First-principles data

Compound, Case, Theory, "Shortest O–Co distance between the molecule and the surface (O in the molecule, Co in the surface) [Å]", net molecular charge in the adsorbed state (Bader partitioning) [e]
"Co(0001), with a full layer of H in fcc hollows", "MoO2Cl2 adsorbed, 0.84 nm² cell", r²SCAN+rVV10, 3.32, -0.06